Calculated properties

Crystal; Symmetry; System; Method; Result
WZr2Ge2; #127; -; LDA+SOC; density of states within about 0.2 eV of the Fermi level 0.260 states/eV per atom
BiLuMg2O6; #146; -; HSEsol; mean electron mass 0.46 m_e
La2Ir3CuGa4; P-4m2; +2% biaxial strain in the (110) plane, other dimensions held; HSEsol; "density of states within about 0.2 eV of the Fermi level 0.574 states/eV per atom; energy relative to the unstrained cell 12.54 meV/atom; mean in-plane stress, positive in tension 5.212 GPa"
Li2HfBr6; P-31m; -; RS-DDH; calculated smallest direct gap 5.222 eV